Calculated properties

1. the gas-phase dissociative electron attachment e⁻ + ZnCl2(py) → ZnCl(py) + Cl⁻, py: pyridine: B2GP-PLYP-D3(BJ)//ωB97X-D3(BJ) (remark: not checked against measurements) 0 K thermochemical limit for the reaction 1.21 eV
2. the gas-phase dissociative ionization e⁻ + HfCl4(OMe2) → HfCl4⁺ + Me2O + 2 e⁻: B2GP-PLYP-D3(BJ)//ωB97X-D3(BJ) (remark: not checked against measurements) 0 K thermochemical limit for the reaction 12.24 eV
3. gas-phase dissociative ionization e⁻ + OSiMe3 → SiMe3⁺ + O + 2 e⁻, parent molecule: trimethylsiloxyl radical: PBE0-D3(BJ)//ωB97X-D3(BJ) (remark: not checked against measurements) 0 K thermochemical limit for the reaction 11.07 eV
4. gas-phase ion-pair dissociation e⁻ + SiOClBr → SiClBr⁺ + O⁻ + e⁻: CCSD(T)//ωB97X-D3(BJ) (remark: not checked against measurements) 0 K thermochemical limit for the reaction 13.50 eV
5. gas-phase dissociative electron attachment e⁻ + Ge(OH)(OiPr) → Ge(OH)⁻ + OiPr: CCSD(T)//ωB97X-D3(BJ) (remark: not checked against measurements) 0 K thermochemical limit for the reaction 3.56 eV
6. gas-phase dissociative ionization e⁻ + Rh(Me-amd)(CO) → Rh(Me-amd)⁺ + CO + 2 e⁻, Me-amd: N,N'-dimethylacetamidinato: B2GP-PLYP-D3(BJ)//ωB97X-D3(BJ) (remark: not checked against measurements) 0 K thermochemical limit for the reaction 8.97 eV
7. gas-phase ion-pair formation e⁻ + AlMe3(NH3) → AlMe2(NH3)⁺ + CH3⁻ + e⁻: r²SCAN-D4//ωB97X-D3(BJ) (remark: not checked against measurements) 0 K thermochemical limit for the reaction 8.51 eV
8. the gas-phase dissociative electron attachment e⁻ + NiH(dmap) → NiH⁻ + dmap, dmap: 1-dimethylamino-2-propoxo: PBE0-D3(BJ)//ωB97X-D3(BJ) (remark: not checked against measurements; a ground state's spin is unsure) 0 K thermochemical limit for the reaction 3.07 eV
9. the gas-phase dissociative electron attachment e⁻ + C2F3I → C2F3⁻ + I, parent molecule: trifluoroiodoethylene: CCSD(T)//ωB97X-D3(BJ) (remark: not checked against measurements) 0 K thermochemical limit for the reaction 0.48 eV
10. gas-phase DEA reaction PF2Cl + e⁻ → PFCl + F⁻: ωB97M-V//ωB97X-D3(BJ) (remark: not checked against measurements) 0 K thermochemical limit for the reaction 2.02 eV
11. the gas-phase dissociative ionization e⁻ + VOF → VF + O⁺ + 2 e⁻: r²SCAN-D4//ωB97X-D3(BJ) (remark: not checked against measurements) 0 K thermochemical limit for the reaction 20.14 eV
12. Br atom elimination from PtBr3 upon gas-phase electron capture to leave the PtBr2⁻ anion: B2GP-PLYP-D3(BJ)//ωB97X-D3(BJ) (remark: not checked against measurements) 0 K thermochemical limit for the reaction -1.85 eV
13. gas-phase ion-pair dissociation e⁻ + FeO2 → FeO⁺ + O⁻ + e⁻: B2GP-PLYP-D3(BJ)//ωB97X-D3(BJ) (remark: not checked against measurements; a ground state's spin is unsure) 0 K thermochemical limit for the reaction 10.78 eV
14. gas-phase dissociative electron attachment e⁻ + GeMe(CF3) → Ge(CF3) + CH3⁻: B2GP-PLYP-D3(BJ)//ωB97X-D3(BJ) (remark: not checked against measurements) 0 K thermochemical limit for the reaction 2.83 eV
15. gas-phase dissociative ionization e⁻ + HtBu-amd → (CH3)3CNHC(CH2)NC(CH3)3 + H⁺ + 2 e⁻, parent molecule: N,N'-di-tert-butylacetamidine: r²SCAN-D4//ωB97X-D3(BJ) 0 K thermochemical limit for the reaction 17.45 eV
16. gas-phase dissociative ionization e⁻ + ZnMe(CF3) → Zn(CF3) + CH3⁺ + 2 e⁻: B2GP-PLYP-D3(BJ)//ωB97X-D3(BJ) (remark: not checked against measurements) 0 K thermochemical limit for the reaction 12.87 eV
17. gas-phase dissociative ionization e⁻ + In(allyl)3 → In(allyl)2 + allyl⁺ + 2 e⁻: PBE0-D3(BJ)//ωB97X-D3(BJ) (remark: not checked against measurements) 0 K thermochemical limit for the reaction 9.92 eV
18. ion-pair production in the gas phase (e + Te(NCO)2 → Te(NCO)⁺ + NCO⁻ + e): CCSD(T)//ωB97X-D3(BJ) (remark: not checked against measurements) 0 K thermochemical limit for the reaction 7.69 eV
19. gas-phase dissociative ionization e⁻ + Co(MeCp)H → CoH + MeCp⁺ + 2 e⁻: B2GP-PLYP-D3(BJ)//ωB97X-D3(BJ) (remark: not checked against measurements; spin-contaminated; an electronic state is unsure; a ground state's spin is unsure) 0 K thermochemical limit for the reaction 11.54 eV
20. gas-phase ion-pair formation e⁻ + FeMe2 → FeMe⁺ + CH3⁻ + e⁻: B2GP-PLYP-D3(BJ)//ωB97X-D3(BJ) (remark: not checked against measurements) 0 K thermochemical limit for the reaction 9.67 eV
21. the gas-phase ion-pair formation e⁻ + As(vinyl)2 → As(vinyl)⁻ + C2H3⁺ + e⁻: CCSD(T)//ωB97X-D3(BJ) (remark: not checked against measurements) 0 K thermochemical limit for the reaction 10.60 eV
22. the gas-phase dissociative electron attachment e⁻ + Ru(tBu-dad) → Ru⁻ + tBu-dad, tBu-dad: 1,4-di-tert-butyl-1,4-diazabutadiene: B2GP-PLYP-D3(BJ)//ωB97X-D3(BJ) (remark: not checked against measurements; a ground state's spin is unsure; an atom's spin-orbit lowering may be too small) 0 K thermochemical limit for the reaction 1.65 eV
23. the gas-phase dissociative electron attachment e⁻ + AsF5 → AsF4⁻ + F: B2GP-PLYP-D3(BJ)//ωB97X-D3(BJ) (remark: not checked against measurements) 0 K thermochemical limit for the reaction -0.12 eV
24. gas-phase electron-impact dissociative ionization TaCl4(NSi2H6) + e⁻ → NSi2H6⁺ (rearranged) + TaCl4 + 2e⁻: PBE0-D3(BJ)//ωB97X-D3(BJ) (remark: not checked against measurements) 0 K thermochemical limit for the reaction 9.70 eV